| formula | symmetry | system | theory | remark | result |
|---|---|---|---|---|---|
| Mo2Pb3Sb | Fmm2 | - | LDA | - | formation energy 0.29 eV atom⁻¹ |
| Ba$_{3}$Sc$_{2}$Cu$_{2}$O$_{5}$S$_{2}$ | I4/mmm | -1.5% axial strain in the [001] direction | r2SCAN+D3(BJ)-ATM | - | lowest optical phonon frequency at Γ (imaginary shown as negative) 45.81 cm^-1; mean high-frequency relative permittivity 5.386; zero-frequency electronic refractive index (directional average) 2.321 |
| NbMoSSe3 | P3m1 | - | rVV10 | without LO-TO splitting | highest-frequency Γ mode without LO–TO splitting 392 cm^-1 |
| Mn$_{3}$Fe | Pm-3m | - | r2SCAN | - | computed band gap E$_{g}$ 0.00 eV |
| MgLa$_{2}$HfO$_{6}$ | C2/m | - | PBEsol | doubtful | direction-averaged hole mass m$_{h}$ (harmonic mean) 1.555 m_e |
| Mg2CdZnSe4 | Cm | -0.8% biaxial strain in the (001) plane | PBEsol | without LO-TO splitting | highest-frequency Γ mode without LO–TO splitting 299 cm^-1 |
| WTa$_{2}$Ru$_{5}$ | Fmm2 | - | HSE06 | - | average volume per atom 14.7 Å³ per atom |
| In$_{2}$Al$_{3}$As$_{3}$Bi$_{2}$ | R3m | - | r2SCAN | - | formation energy -0.23 eV atom⁻¹ |
| Bi$_{2}$Si$_{2}$O$_{7}$ | C2/m | at 3 GPa | PBEsol | - | static dielectric constant κ 15.8 |
| Ba2MgAl2As4 | C2/m | - | HLE17 | - | direction-averaged hole mass m$_{h}$ (harmonic mean) 0.603 m_e |
| rock-salt BaO | - | [001]–[110] shear strain: +1.5% | HSE06 | - | average nearest-neighbour interatomic distance 2.765 Å; distance from barium to the closest atom in its first coordination shell 2.765 Å; longest Ba bond length in the first coordination shell 2.765 Å |
| RbCeS$_{2}$ | R-3m | -1.2% axial strain in the [1-100] direction | r2SCAN | - | computed band gap E$_{g}$ 0.90 eV |
| ordered W$_{1.5}$Mo$_{0.5}$Ru | P4/mmm | using the Nb$_{3}$MoRu$_{2}$ cell parameters | r2SCAN | - | density of states within about 0.2 eV of the Fermi energy 1.365 states/eV per atom; unscreened plasma energy averaged over polarisation directions 4.930 eV; in-plane Drude plasma frequency 5.224 eV; bare c-axis plasma frequency ω$_{p}$,c 4.280 eV; orientation-averaged ρλ product 7.719 10⁻¹⁶ Ω m²; ρλ perpendicular to the c-axis 6.654 10⁻¹⁶ Ω m² |
| ScSi$_{2}$NbO$_{8}$ | I-4m2 | - | HSE06 | - | computed band gap E$_{g}$ 4.50 eV |
| Co$_{2}$PtGa$_{3}$ | P4/mmm | - | SevenNet-0 (machine-learned potential) | doubtful: it relaxed to a cell whose proportions differ from the given one's by over 8% | average volume per atom 13.1 Å³ per atom |
| SrZrO$_{2}$S | P4mm | - | LDA | - | formation energy -3.15 eV atom⁻¹ |